First-principles data

With r2SCAN meta-GGA, we obtain for Ba$_{2}$PdCuAl$_{4}$ (space group Amm2, no. 38) a ⟨V$_{Bader}$⟩(Ba) of 29.4 Å3, a ⟨V$_{Bader}$⟩(Pd) of 33.2 Å3, a ⟨V$_{Bader}$⟩(Cu) of 26.4 Å3 and a ⟨V$_{Bader}$⟩(Al) of 18.9 Å3.
Calculations on ScZrFeRu (space group F-43m) with r2SCAN meta-GGA yield a ⟨V$_{Bader}$⟩(Sc) of 10.0 Å3, a ⟨V$_{Bader}$⟩(Zr) of 13.7 Å3, a ⟨V$_{Bader}$⟩(Fe) of 17.5 Å3 and a ⟨V$_{Bader}$⟩(Ru) of 23.1 Å3.
With r2SCAN meta-GGA, we obtain for Nb$_{3}$W (space group Fm$\bar{3}$m, no. 225) a ⟨V$_{Bader}$⟩(Nb) of 16.0 Å3 and a ⟨V$_{Bader}$⟩(W) of 21.3 Å3.
Calculations on NH$_{4}$B$_{6}$PO$_{10}$(OH)$_{4}$·H$_{2}$O (space group P$\bar{1}$, no. 2) with r2SCAN+rVV10 yield a ⟨V$_{Bader}$⟩(N) of 15.4 Å3, a ⟨V$_{Bader}$⟩(H) of 2.1 Å3, a ⟨V$_{Bader}$⟩(B) of 1.4 Å3, a ⟨V$_{Bader}$⟩(P) of 2.6 Å3 and a ⟨V$_{Bader}$⟩(O) of 16.5 Å3.
Calculations on Cs$_{2}$CrRhS$_{4}$ (space group C2/c, no. 15) with r2SCAN+rVV10 yield a ⟨V$_{Bader}$⟩(Cs) of 36.0 Å3, a ⟨V$_{Bader}$⟩(Cr) of 10.0 Å3, a ⟨V$_{Bader}$⟩(Rh) of 19.0 Å3 and a ⟨V$_{Bader}$⟩(S) of 29.9 Å3.
Calculations on Y2Ru3Pd (space group R-3m) with r2SCAN meta-GGA yield a ⟨V$_{Bader}$⟩(Y) of 14.6 Å3, a ⟨V$_{Bader}$⟩(Ru) of 19.5 Å3 and a ⟨V$_{Bader}$⟩(Pd) of 19.6 Å3.
Calculations on TbOsB$_{2}$ (space group Pnma, no. 62) with r2SCAN meta-GGA yield a ⟨V$_{Bader}$⟩(Tb) of 14.3 Å3, a ⟨V$_{Bader}$⟩(Os) of 18.1 Å3 and a ⟨V$_{Bader}$⟩(B) of 8.8 Å3.
Calculations on Cs$_{2}$TaCl$_{6}$ (space group Fm$\bar{3}$m, no. 225) with r2SCAN+rVV10 yield a ⟨V$_{Bader}$⟩(Cs) of 35.3 Å3, a ⟨V$_{Bader}$⟩(Ta) of 12.1 Å3 and a ⟨V$_{Bader}$⟩(Cl) of 30.5 Å3.
Calculations on Ag$_{4}$Te$_{2}$SeS$_{5}$ (space group Amm2, no. 38) with r2SCAN+rVV10 yield a ⟨V$_{Bader}$⟩(Ag) of 21.0 Å3, a ⟨V$_{Bader}$⟩(Te) of 25.4 Å3, a ⟨V$_{Bader}$⟩(Se) of 24.6 Å3 and a ⟨V$_{Bader}$⟩(S) of 26.5 Å3.
With r2SCAN+U, we obtain for CrSi4O10 (space group P-1) a ⟨V$_{Bader}$⟩(Cr) of 7.8 Å3, a ⟨V$_{Bader}$⟩(Si) of 2.7 Å3 and a ⟨V$_{Bader}$⟩(O) of 17.4 Å3.
With r2SCAN meta-GGA, we obtain for BaNiSi (space group Pnma, no. 62) a ⟨V$_{Bader}$⟩(Ba) of 28.6 Å3, a ⟨V$_{Bader}$⟩(Ni) of 18.4 Å3 and a ⟨V$_{Bader}$⟩(Si) of 26.9 Å3.
With r2SCAN meta-GGA, we obtain for BaAl$_{2}$Sb$_{2}$O$_{7}$ (space group R32, no. 155) a ⟨V$_{Bader}$⟩(Ba) of 26.4 Å3, a ⟨V$_{Bader}$⟩(Al) of 3.5 Å3, a ⟨V$_{Bader}$⟩(Sb) of 23.6 Å3 and a ⟨V$_{Bader}$⟩(O) of 18.0 Å3.
Calculations on SrGaAtO$_{6}$ (space group P$\bar{3}$1c, no. 163) with r2SCAN meta-GGA yield a ⟨V$_{Bader}$⟩(Sr) of 17.9 Å3, a ⟨V$_{Bader}$⟩(Ga) of 7.0 Å3, a ⟨V$_{Bader}$⟩(At) of 11.4 Å3 and a ⟨V$_{Bader}$⟩(O) of 15.6 Å3.
Calculations on K$_{4}$IrO$_{6}$ (space group R$\bar{3}$c, no. 167) with r2SCAN meta-GGA yield a ⟨V$_{Bader}$⟩(K) of 19.6 Å3, a ⟨V$_{Bader}$⟩(Ir) of 9.6 Å3 and a ⟨V$_{Bader}$⟩(O) of 16.1 Å3.
With r2SCAN meta-GGA, we obtain for NaSbS2 (space group C2/m) a ⟨V$_{Bader}$⟩(Na) of 9.4 Å3, a ⟨V$_{Bader}$⟩(Sb) of 22.3 Å3 and a ⟨V$_{Bader}$⟩(S) of 31.3 Å3.
With r2SCAN+U, we obtain for Fe$_{3}$Pu(BO$_{3}$)$_{4}$ (space group C2, no. 5) a ⟨V$_{Bader}$⟩(Fe) of 7.6 Å3, a ⟨V$_{Bader}$⟩(Pu) of 17.8 Å3, a ⟨V$_{Bader}$⟩(B) of 1.5 Å3 and a ⟨V$_{Bader}$⟩(O) of 13.1 Å3.
With r2SCAN+rVV10, we obtain for C14H10BrF3O4 (space group P-1) a ⟨V$_{Bader}$⟩(C) of 8.5 Å3, a ⟨V$_{Bader}$⟩(H) of 6.3 Å3, a ⟨V$_{Bader}$⟩(O) of 16.0 Å3, a ⟨V$_{Bader}$⟩(Br) of 36.5 Å3 and a ⟨V$_{Bader}$⟩(F) of 14.7 Å3.
With r2SCAN+U, we obtain for SrGaUO$_{5}$ (space group C2/c, no. 15) a ⟨V$_{Bader}$⟩(Sr) of 17.9 Å3, a ⟨V$_{Bader}$⟩(Ga) of 9.2 Å3, a ⟨V$_{Bader}$⟩(U) of 15.3 Å3 and a ⟨V$_{Bader}$⟩(O) of 16.1 Å3.
Calculations on Zr$_{4}$Nb$_{2}$Ge$_{3}$C$_{3}$ (space group C2/c, no. 15) with r2SCAN meta-GGA yield a ⟨V$_{Bader}$⟩(Zr) of 13.4 Å3, a ⟨V$_{Bader}$⟩(Nb) of 13.6 Å3, a ⟨V$_{Bader}$⟩(Ge) of 22.6 Å3 and a ⟨V$_{Bader}$⟩(C) of 13.3 Å3.
With r2SCAN meta-GGA, we obtain for Sr$_{2}$Pd$_{15}$Au$_{2}$ (space group R$\bar{3}$m, no. 166) a ⟨V$_{Bader}$⟩(Sr) of 17.6 Å3, a ⟨V$_{Bader}$⟩(Pd) of 17.2 Å3 and a ⟨V$_{Bader}$⟩(Au) of 19.0 Å3.
Calculations on Ag2ZnSiO4 (space group I-4) with r2SCAN meta-GGA yield a ⟨V$_{Bader}$⟩(Ag) of 18.6 Å3, a ⟨V$_{Bader}$⟩(Zn) of 10.0 Å3, a ⟨V$_{Bader}$⟩(Si) of 2.8 Å3 and a ⟨V$_{Bader}$⟩(O) of 13.3 Å3.
With r2SCAN meta-GGA, we obtain for Sc4C5 (space group Pbam) a ⟨V$_{Bader}$⟩(Sc) of 10.3 Å3 and a ⟨V$_{Bader}$⟩(C) of 14.9 Å3.
With r2SCAN meta-GGA, we obtain for Ti4Cr2In3C3 (space group C2/c) a ⟨V$_{Bader}$⟩(Ti) of 9.9 Å3, a ⟨V$_{Bader}$⟩(Cr) of 11.5 Å3, a ⟨V$_{Bader}$⟩(In) of 24.0 Å3 and a ⟨V$_{Bader}$⟩(C) of 12.7 Å3.
Calculations on Hg(PF$_{6}$)Cl (space group C2, no. 5) with r2SCAN+rVV10 yield a ⟨V$_{Bader}$⟩(Hg) of 20.6 Å3, a ⟨V$_{Bader}$⟩(P) of 2.2 Å3, a ⟨V$_{Bader}$⟩(Cl) of 25.2 Å3 and a ⟨V$_{Bader}$⟩(F) of 13.6 Å3.
With r2SCAN+rVV10, we obtain for SnSbSe$_{4}$ (space group C2/m, no. 12) a ⟨V$_{Bader}$⟩(Sn) of 16.8 Å3, a ⟨V$_{Bader}$⟩(Sb) of 19.6 Å3 and a ⟨V$_{Bader}$⟩(Se) of 30.5 Å3.
Calculations on La$_{2}$Pd$_{6}$B (space group P$\bar{3}$m1, no. 164) with r2SCAN meta-GGA yield a ⟨V$_{Bader}$⟩(La) of 19.1 Å3, a ⟨V$_{Bader}$⟩(Pd) of 19.1 Å3 and a ⟨V$_{Bader}$⟩(B) of 7.2 Å3.
Calculations on Mg2WMoN4 (space group P-6m2) with r2SCAN meta-GGA yield a ⟨V$_{Bader}$⟩(Mg) of 4.4 Å3, a ⟨V$_{Bader}$⟩(W) of 10.8 Å3, a ⟨V$_{Bader}$⟩(Mo) of 10.6 Å3 and a ⟨V$_{Bader}$⟩(N) of 11.8 Å3.
With r2SCAN meta-GGA, we obtain for TlPaOS2 (space group P4/mmm) a ⟨V$_{Bader}$⟩(Tl) of 29.5 Å3, a ⟨V$_{Bader}$⟩(Pa) of 17.7 Å3, a ⟨V$_{Bader}$⟩(O) of 15.4 Å3 and a ⟨V$_{Bader}$⟩(S) of 28.8 Å3.
Calculations on Ti$_{5}$WIr$_{4}$ (space group P4/mmm, no. 123) with r2SCAN meta-GGA yield a ⟨V$_{Bader}$⟩(Ti) of 9.0 Å3, a ⟨V$_{Bader}$⟩(W) of 20.6 Å3 and a ⟨V$_{Bader}$⟩(Ir) of 21.2 Å3.
Calculations on Pr$_{2}$Fe$_{2}$O$_{3}$Se$_{2}$ (space group I4/mmm, no. 139) with r2SCAN meta-GGA yield a ⟨V$_{Bader}$⟩(Pr) of 18.2 Å3, a ⟨V$_{Bader}$⟩(Fe) of 10.7 Å3, a ⟨V$_{Bader}$⟩(O) of 13.0 Å3 and a ⟨V$_{Bader}$⟩(Se) of 28.4 Å3.
Calculations on ZrCuAu$_{2}$ (space group Pmmn, no. 59) with r2SCAN meta-GGA yield a ⟨V$_{Bader}$⟩(Zr) of 12.9 Å3, a ⟨V$_{Bader}$⟩(Cu) of 13.3 Å3 and a ⟨V$_{Bader}$⟩(Au) of 21.1 Å3.
Calculations on Cs$_{2}$TlCd$_{2}$Cl$_{7}$ (space group I4/mmm, no. 139) with r2SCAN+rVV10 yield a ⟨V$_{Bader}$⟩(Cs) of 38.0 Å3, a ⟨V$_{Bader}$⟩(Tl) of 32.6 Å3, a ⟨V$_{Bader}$⟩(Cd) of 15.2 Å3 and a ⟨V$_{Bader}$⟩(Cl) of 30.8 Å3.